DFT results

crystal & system & functional & remark & binding energy of the Ru 3d5/2 photoemission line (zero at the Fermi level, calibrated using one measured line) [eV] & Ru 3d5/2 core-level shift with respect to the substrate line [eV] \\
\hline
Ru(0001) with one hcp-bound O atom per four top-layer Ru atoms (2×2 periodicity) & surface Ru atom (bonded to O and 9 Ru, and to Si of the adsorbate; 1.0 Å below the adsorbate-free surface's top heavy atom; one of 2 alike) beside intact adsorbed SiH3, coverage 0.99 × 10¹⁴ cm⁻² & RPBE ΔSCF on r²SCAN+rVV10 geometries & its lab check passed, but had no case like this; at best metastable, as a reacted form is lower & 279.96 & -0.04 \\